Within r²SCAN, CaPt3In2 intermetallic (P6/mmm, No. 191) is found to have an abs(C_Q) for In of 265 MHz and a maximum indium nuclear quadrupole resonance (NQR) frequency of 44.2 MHz.